According to TASK on r²SCAN geometries, In₂O₃ (space group Ia-3) with 6.25% of the In atoms replaced by Ti (1.9×10²¹ cm⁻³) (periodic array of neutral dopants, site beside 6 O, at the undoped r2SCAN lattice, site symmetry 2, no spin-orbit coupling) (remark: not checked against measurements; another form is close in energy, and other methods may prefer it; dopant states pin the Fermi level, so the carrier count is an estimate) has a mean energy of the third-lowest Ti d level in the conduction band (above the valence band edge) of 6.20 eV, a bottom of the third-lowest Ti d level in the conduction band (above the valence band edge) of 5.75 eV, a top of the third-lowest Ti d level in the conduction band (above the valence band edge) of 6.87 eV, a filling of the third-lowest Ti d level in the conduction band of 0.0 % and a share on Ti of the third-lowest Ti d level in the conduction band of 48 %.
According to TASK on r²SCAN geometries, SnO2 (P42/mnm) with Ti on 2.08% of the Sn sites (5.7×10²⁰ cm⁻³) (periodic array of neutral dopants, at the undoped r2SCAN lattice, no spin-orbit coupling) (remark: not checked against measurements) has a mean energy of the third-lowest Ti d level in the conduction band (above the valence band edge) of 5.58 eV, a bottom of the third-lowest Ti d level in the conduction band (above the valence band edge) of 5.34 eV, a top of the third-lowest Ti d level in the conduction band (above the valence band edge) of 5.86 eV, a filling of the third-lowest Ti d level in the conduction band of 0.0 % and a share on Ti of the third-lowest Ti d level in the conduction band of 39 %.